1. niobium silicide (Nb3Si2) (P4/mbm, tetragonal): r2SCAN (remark: metallic, and in good metals electrons carry most of the heat) electronic thermal conductivity LσT at 300 K (Wiedemann–Franz) 16 W/(m K), bulk/shear modulus ratio 1.67, v_l 7.23 km/s, shear sound velocity 4.17 km/s, Debye-averaged speed of sound 4.63 km/s, Θ_D 549 K, minimum phonon thermal conductivity 1.4 W/(m K)
2. CGeHfZr (P-6m2, hexagonal): r2SCAN (remark: metallic, and in good metals electrons carry most of the heat) electronic thermal conductivity LσT at 300 K (Wiedemann–Franz) 21 W/(m K), bulk/shear modulus ratio 1.61, v_l 5.66 km/s, shear sound velocity 3.30 km/s, Debye-averaged speed of sound 3.66 km/s, Θ_D 430 K, minimum phonon thermal conductivity 1.1 W/(m K)